DFT results

LuCoIrGe2 in I-4m2 was studied in HSE06 (remark: without LO-TO splitting), where its ω_max(Γ) equals 306 cm-1.
RuRhGaGe in F-43m was studied in MACE-MPA-0 (machine-learned potential) (remark: without LO-TO splitting), where its ω_max(Γ) equals 185 cm-1.
Within PET-MAD-S 1.6 (machine-learned potential), HfTiAu₂ in P4mm (remark: without LO-TO splitting) is found to have an ω_max(Γ) of 241 cm-1.
Within r2SCAN, FeIr₂Rh in I-4m2 (at 4 GPa) (remark: without LO-TO splitting) is found to have an ω_max(Γ) of 221 cm-1.